DFT results

RhNiIn2 (P4/mmm)
functional: r²SCAN+rVV10
electronic density of states near the Fermi level (within about 0.4 eV): 0.543 states/eV per atom

La4Y2SnSiC2 (I4/mmm, #139)
functional: GGA-PBEsol
electronic density of states near the Fermi level (within about 0.4 eV): 0.537 states/eV per atom
VRH shear modulus G: 47.03 GPa
polycrystalline Young's modulus (Hill): 116.2 GPa
highest Gamma-point phonon wavenumber of the calculated cell: 449.5 cm^-1
polycrystalline Poisson's ratio ν (Hill average): 0.236
aggregate compressional wave velocity VP: 4.779 km s⁻¹

VPt3 (Fmmm, #69)
functional: HSE06 hybrid DFT
electronic density of states near the Fermi level (within about 0.4 eV): 0.597 states/eV per atom
near-EF spin polarization: 40.56 %
maximum spin magnetic moment on a single atom: 1.915 μ_B
expt.: VPt3 (phase not stated): ordered moment 1 μB (for V, 1.7 K, atomically ordered)

Cd2PdPtH8 (C2/m)
functional: GGA-PBEsol
electronic density of states near the Fermi level (within about 0.4 eV): 0.061 states/eV per atom

WTiMo2Te8 (Pmm2), at 2 GPa
functional: LAK
electronic density of states near the Fermi level (within about 0.4 eV): 0.376 states/eV per atom

LaAgAuSi2 (F222)
functional: MS0
electronic density of states near the Fermi level (within about 0.4 eV): 0.239 states/eV per atom
ΔH_mix relative to LaAg2Si2 (I4/mmm) and LaAu2Si2 (I4/mmm): -12.40 meV atom⁻¹

TiMo3Se2Te6 (P3m1), +2% uniaxial strain along [1-100]
functional: r²SCAN+rVV10
electronic density of states near the Fermi level (within about 0.4 eV): 0.234 states/eV per atom
strain-induced change in total energy: 3.461 meV atom⁻¹
tension-positive uniaxial stress: 2.234 GPa

AgInTe2 (C2/m)
functional: GGA-PBEsol
electronic density of states near the Fermi level (within about 0.4 eV): 0.493 states/eV per atom
highest Gamma-point phonon wavenumber of the calculated cell: 128.6 cm^-1

Ag10InSn (C2/m)
functional: r2SCAN meta-GGA
electronic density of states near the Fermi level (within about 0.4 eV): 0.264 states/eV per atom
highest Gamma-point phonon wavenumber of the calculated cell: 158.4 cm^-1
ΔH_mix relative to Ag5Sn (Cmmm) and Ag5In (Cmmm): 0.080 meV atom⁻¹

LaPtSi (Fdd2, #43)
functional: HSE06 hybrid DFT
electronic density of states near the Fermi level (within about 0.4 eV): 0.505 states/eV per atom
highest Gamma-point phonon wavenumber of the calculated cell: 329.1 cm^-1

ScNi4In (Cmmm, #65)
functional: optB86b-vdW
electronic density of states near the Fermi level (within about 0.4 eV): 0.846 states/eV per atom

ZrScRh10 (C2/m), -2.25% uniaxial strain along [100], other dimensions held
functional: r2SCAN meta-GGA
electronic density of states near the Fermi level (within about 0.4 eV): 1.043 states/eV per atom
strain-induced change in total energy: 8.172 meV atom⁻¹
tension-positive uniaxial stress: -8.287 GPa

HfNb2O4 (I41/amd, #141), keeping the HfV2O4 lattice
functional: DFT-LDA
electronic density of states near the Fermi level (within about 0.4 eV): 0.283 states/eV per atom

SrNi2Si2N (Fmmm, #69)
functional: r2SCAN meta-GGA
electronic density of states near the Fermi level (within about 0.4 eV): 0.343 states/eV per atom

Ti3Te2 (I4/mmm, #139)
functional: HSE06+D3(BJ)
electronic density of states near the Fermi level (within about 0.4 eV): 0.492 states/eV per atom

Pd2Te2I3Br (Pm, #6)
functional: rVV10
electronic density of states near the Fermi level (within about 0.4 eV): 0.242 states/eV per atom
highest Gamma-point phonon wavenumber of the calculated cell: 190.1 cm^-1

In4B2As3Sb3 (P3m1), on the lattice of Ga4B2As3Sb3
functional: r²SCAN+SOC
electronic density of states near the Fermi level (within about 0.4 eV): 0.191 states/eV per atom

AuAg3 (Fmmm, #69)
functional: r2SCAN meta-GGA
electronic density of states near the Fermi level (within about 0.4 eV): 0.255 states/eV per atom

LaAg2Si2 (Fmmm, #69)
functional: BLYP
electronic density of states near the Fermi level (within about 0.4 eV): 0.288 states/eV per atom

BeCdSn2Sb2As2 (Fmm2, #42)
functional: r2SCAN meta-GGA
electronic density of states near the Fermi level (within about 0.4 eV): 0.096 states/eV per atom
highest Gamma-point phonon wavenumber of the calculated cell: 469.6 cm^-1
ΔH_mix relative to BeCdSn2As4 (I-42m) and BeCdSn2Sb4 (I-42m): 25.99 meV atom⁻¹

Ta2Nb2Mn (Fmmm, #69)
functional: HISS
electronic density of states near the Fermi level (within about 0.4 eV): 0.682 states/eV per atom

TiNbCu4 (Immm, #71)
functional: vdW-DF-cx
electronic density of states near the Fermi level (within about 0.4 eV): 0.488 states/eV per atom

BaAg3Ga (I4mm)
functional: r2SCAN meta-GGA
electronic density of states near the Fermi level (within about 0.4 eV): 0.450 states/eV per atom
highest Gamma-point phonon wavenumber of the calculated cell: 171.2 cm^-1

CeY3Ag2 (P4/mmm, #123)
functional: TM
remark: doubtful: the average over energy may be far from the value at the Fermi level itself, and can even change the other way
electronic density of states near the Fermi level (within about 0.4 eV): 1.513 states/eV per atom

IrAgCu3 (Cm, #8)
functional: HSE06 hybrid DFT
electronic density of states near the Fermi level (within about 0.4 eV): 0.401 states/eV per atom

PtPd2Tl (C2/m)
functional: HSE06 hybrid DFT
electronic density of states near the Fermi level (within about 0.4 eV): 0.547 states/eV per atom

Mg2La2Ag2Si3Ge (C2)
functional: GGA-PBEsol
electronic density of states near the Fermi level (within about 0.4 eV): 0.411 states/eV per atom
VRH shear modulus G: 42.56 GPa
polycrystalline Young's modulus (Hill): 108.9 GPa
highest Gamma-point phonon wavenumber of the calculated cell: 413.9 cm^-1
ΔH_mix relative to MgLaAgSi2 (I-4m2) and MgLaAgGe2 (I-4m2): 1.225 meV atom⁻¹
polycrystalline Poisson's ratio ν (Hill average): 0.280

Ti4Ru4C3N (I4mm, #107)
functional: r2SCAN meta-GGA
electronic density of states near the Fermi level (within about 0.4 eV): 0.517 states/eV per atom

V8SeS3 (I4mm, #107)
functional: r2SCAN meta-GGA
electronic density of states near the Fermi level (within about 0.4 eV): 0.695 states/eV per atom

CaMg5Ge2O2 (Imm2, #44)
functional: GGA-PBEsol
electronic density of states near the Fermi level (within about 0.4 eV): 0.107 states/eV per atom
highest Gamma-point phonon wavenumber of the calculated cell: 449.9 cm^-1
ΔH_mix relative to Ca3GeO (Imma) and Mg3GeO (Imma): 18.91 meV atom⁻¹

Ga2Al3Se8 (C2/m, #12)
functional: DFT-LDA
electronic density of states near the Fermi level (within about 0.4 eV): 0.255 states/eV per atom

Hf2AlN (C2/m, #12)
functional: HISS
electronic density of states near the Fermi level (within about 0.4 eV): 0.290 states/eV per atom